Computed values

| Compound | Space group | Method | Calculated electronic band gap [eV] |
|---|---|---|---|
| Co3N | P6322 | PBEsol+DMFT | 0.00 |